DFT results

r²SCAN run on Pt5Pd2Zn in I4/mmm, -1.2% biaxial strain in the (100) plane finished: unit-cell parameter c = 15.54 angstrom, crystal density = 17.54 g cm⁻³, avg. NN distance rNN = 2.711 angstrom, min. Pt–1NN distance = 2.700 angstrom, maximum first-shell bond length around platinum = 2.836 angstrom, out-of-plane strain ε⊥ for the (100) orientation = 1.623 %
SG4 run on tetragonal Mg3Pd4Al in I4/mmm finished: formation energy per atom = -0.74 eV atom⁻¹
r²SCAN run on tetragonal Ba2CdH6 in I4/mmm finished: CBM effective mass = 0.47 m_0
r2SCAN+D3(BJ) run on triclinic C10H8N2S in P-1 finished: min. optical phonon freq. at Γ (imag. as negative) = 57.87 cm⁻¹
PET-OMat-S (machine-learned potential) run on HfPdNi2Si4 in Pm finished: bulk modulus K = 141 GPa
CAM-B3LYP run on monoclinic Sn3F8 in P2_1/c finished: calculated min. direct gap = 7.655 eV
rVV10 run on monoclinic C12H8O2S in C2/c finished: orientationally averaged effective hole mass (harmonic average) = 2.896 m_0
r2SCAN+D3(BJ) run on C9H7N5 in P-1, at 1.5 GPa (remark: doubtful) finished: orientationally averaged effective hole mass (harmonic average) = 3.289 m_0